Mn4Ni5 (I4/mmm, #139) was studied in MACE-MPA-0 (machine-learned potential) (remark: not the ground state), where its C44 equals 123.2 GPa, its isotropic Poisson ratio (VRH) equals 0.185, its polycrystalline P-wave velocity equals 5.199 km s⁻¹, its polycrystalline transverse sound velocity equals 3.233 km s⁻¹ and its Debye temperature from elastic wave velocities equals 465.8 K.
titanite-type CaGe2O5 (C2/c, #15) was studied in HSE06, where its computed energy band gap equals 4.58 eV.
Within EAM (force field), Co4Ni2PdPt (Cmmm, #65) (at 10 GPa) is found to have a Hill shear modulus of 65.33 GPa, a Hill-averaged Young's modulus of 178.9 GPa, an isotropic Poisson ratio (VRH) of 0.369, a polycrystalline P-wave velocity of 5.140 km s⁻¹, a polycrystalline transverse sound velocity of 2.341 km s⁻¹ and a Debye temperature from elastic wave velocities of 349.1 K.
Li4Na2O6U (P-3m1, #164) was studied in GAM, where its direction-averaged hole mass mh (harmonic mean) equals 3.736 m₀.
Within BEEF-vdW, Cd2SrTe4Y (P2/m, #10) is found to have a computed energy band gap of 0.00 eV.
Mg2NY6 (Fm-3m, #225) (-1.6% biaxial strain in the (001) plane) was studied in PBEsol, where its cell volume per atom equals 25.3 Å³ per atom.
AgBr6Cs2Cu (I4/mmm, #139) (+3% biaxial strain in the (001) plane) was studied in MN12-SX, where its computed energy band gap equals 0.61 eV.
Within r2SCAN, AuCsSe2Te (C2/c, #15) is found to have a cell volume per atom of 35.4 Å³ per atom.
Within HSE06, As2Ga5Sb3 (I-4m2, #119) (+1.6% uniaxial strain along [110]) is found to have a computed minimum direct band gap of 0.681 eV, an elastic strain energy of 1.370 meV/atom and a stress along the uniaxial loading direction (positive for tension) of 1.208 GPa.
Within LDA, Al2LaY (Fm-3m, #225) (remark: doubtful) is found to have a mean magnitude of the group velocity on the Fermi surface of 5.179 10⁵ m/s.
Within LDA, GaInSSe (R3m, #160) (-0.8% biaxial strain in the (0001) plane) is found to have a cell volume per atom of 23.9 Å³ per atom.
C28H10F8Se4 (P21/c, #14) was studied in PBE0-1/3, where its computed minimum direct band gap equals 3.301 eV.